With PBEsol, we obtain for S substituting for Cu at the metastable form of the Σ5 (310)[001] symmetric tilt grain boundary in θ-CuAl2 (one solute atom per 0.91 nm²) (remark: not checked against measurements; the solute relaxes over 1 Å off that site) a segregation energy from its most stable form, off the lattice sites beside an empty Cu site, in bulk CuAl2 (negative if bound) (most stable site) of -1.29 eV.
With r2SCAN, we obtain for a vacancy of S next to a vacancy of Zn in zinc-blende ZnS (F-43m) (charge -2, atom: S with 3 Zn at 2.26 Å, 2.2 Å from the defect) a Bader charge of S (ground state) of -0.91 e and a change in the Bader charge of S (from the perfect crystal) of 0.03 e.
With rev-vdW-DF2, we obtain for the reaction Al(CH3CH(CH2)CH3)I* → Al(CH3CH(CH2)CH3)* + I* on Al/Cu-terminated η2-CuAl(001) (axes b < c < a) a Al-I distance in the transition state (breaking bond) of 3.26 Å, a magnitude of the transition state's imaginary frequency (rigid slab) of 14 cm-1 and a zero-point correction to the forward barrier of 0.00 eV.
With PBEsol on HSE06 geometries, we obtain for Ca on Al's site next to a vacancy of Al in α-Al2O3 (R-3c) (charge -3, spin 1/2, about C1 symmetry, nucleus: Al with 6 O at 1.82 to 1.97 Å, 3.86 Å from the atom with the most spin) a net spin on the atom (in its Voronoi cell) of 0.012 electrons.
With r2SCAN, we obtain for a Ga atom (bonded to 4 O; 2.94 Å from the defect) at an O vacancy holding one H (charge -1; as H on metal; the missing O was bonded to 1 In, 1 Ga and 1 Zn; nearest metals Zn at 1.7 Å, In at 1.9 Å, Ga at 2.3 Å, Ga at 2.6 Å and Ga at 3.1 Å) in amorphous InGaZnO4 (remark: not checked against measurements; a learned potential made the glass; it may ionize in a larger cell; metals trap two of the electrons, and in HSE06 such forms are almost never as stable as charge +1; without the cell's charged background, about 0.2 eV higher per unit of positive charge; with the core hole its sign may differ) an initial-state Ga 1s binding-energy shift (relative to its element's mean in the defect-free film) of -0.01 eV and an initial-state Ga 1s binding-energy shift (relative to the same atom without the defect) of 0.13 eV.
With r2SCAN, we obtain for a Zn atom (neighbours O at 1.96, 1.99, 2.04 and 2.07 Å; nearest metal Ga at 2.62 Å; 3.15 Å from the defect) at an O vacancy holding one H (charge 0; as H on metal; the missing O was bonded to 3 In; nearest metals In at 2.0 Å, In at 2.1 Å, Ga at 2.4 Å, In at 2.6 Å and Ga at 3.1 Å) in amorphous In-Ga-Zn-O (In:Ga:Zn = 2:3:1) (remark: not checked against measurements; a learned potential made the glass; it may ionize in a larger cell; the isotropic part lacks core polarization; this form is never the stable one in HSE06) an isotropic ⁶⁷Zn hyperfine coupling of 52.1 MHz, a principal ⁶⁷Zn hyperfine value (smallest in size) of 41.6 MHz, a principal ⁶⁷Zn hyperfine value (middle in size) of 48.6 MHz and a principal ⁶⁷Zn hyperfine value (largest in size) of 66.1 MHz.
Calculations on Li in an interstitial position next to Mg at the Si position in α-quartz SiO2 (charge 0, spin 1/2, about C1 symmetry, nucleus: Li with 4 O at 1.87 to 2.07 Å and 1 Mg at 2.60 Å, part of the defect, 4.0 Å from the atom with the most spin) with HSE06 yield a principal ⁷Li hyperfine value (smallest in size) of -0.50 MHz, a principal ⁷Li hyperfine value (middle in size) of 0.63 MHz and a principal ⁷Li hyperfine value (largest in size) of -0.67 MHz.
Calculations on a freestanding (111)-oriented HfO2 thin film 6 cation layers thick, cut from the ferroelectric orthorhombic Pca2_1 phase (P ∥ c, OH⁻(ads) on the P+ face and H⁺(ads) on the P− face, 1 of each per 45 Å² cell) with r2SCAN+rVV10 (remark: not checked against measurements) yield a mean bond length of OH bound to 2 cations (at the polarization's negative face) of 2.19 Å and a mean Bader charge of OH bound to 2 cations (at the polarization's negative face) of -0.70 e.
With harmonic transition-state theory on RPBE//rev-vdW-DF2, we obtain for the reaction Al(CH3)3* → Al(CH3)2* + CH3* on Ru(10-15) precovered with 2.4 Me-amd per nm² (1.69 nm² cell, Me-amd: N,N'-dimethylacetamidinate) (remark: an adsorbed state may be short-lived; it may split as it lands; the barrier may be far too high, as the path may not begin at the reactant's lowest pose; may be too fast, as any rise to the separated fragments isn't counted; the reactant is unbound in this method, so this means little) a log10 of the forward rate constant in s⁻¹ (200 °C) of -0.1, a log10 of the forward rate constant in s⁻¹ (300 °C) of 2.1 and a log10 of the forward rate constant in s⁻¹ (400 °C) of 3.7.
Calculations on the reaction NH3(g) + Cl* → NH2* + HCl(g) (exchange with a surface group; the molecule's H atom bonds to the surface group's Cl atom, and the rest of the molecule stays on the surface) at a surface Ga atom on GaN (10-10) surface, otherwise clean (H* on an N next to the site, 1.32 nm² cell) with r2SCAN+rVV10 yield a H-Cl distance at the transition state (a bond that the reaction forms) of 1.33 Å, a N-H distance at the transition state (a bond that the reaction breaks) of 2.15 Å, a Ga-Cl distance at the transition state (a bond that the reaction breaks) of 3.05 Å and a lower bound on the transition state's imaginary frequency of 44 cm-1.
Calculations on an ordered monolayer of the phosphonic acid C10H6F17O3P (R-PO(OH)2 → RPO3H* + H*, R = 1H,1H,2H,2H-perfluorodecyl, H* on a surface anion) on bare hexagonal La2O3(0001) (3.74 molecules/nm², 2 per cell) with rev-vdW-DF2 (remark: this kind of calculation missed its lab check; such changes were mostly too negative; protons moved, so the layer isn't quite the equation's product; includes a rearrangement of the surface) yield a change in work function on coating (the step in the vacuum level, with no band bending) of 1.83 eV.
With optB88-vdW on rev-vdW-DF2 geometries, we obtain for an ordered monolayer of the phosphonic acid C11H26NO3P (R-PO(OH)2 → RPO3H* + ½ H2, R = 11-aminoundecyl) on pristine Ni(111) (3.85 molecules/nm², 1 per cell) (remark: not checked against measurements; uncertain by about 0.2 μB) a change in the ferromagnetic slab's spin moment on coating of 0.2 μB per molecule.